We ran r²SCAN+rVV10 on I41/amd YSi2(001) on a F-43m ZnTe(110) substrate, fit 2 (remark: this method failed a lab check: work of separation) and found that its W_sep is 0.517 J/m².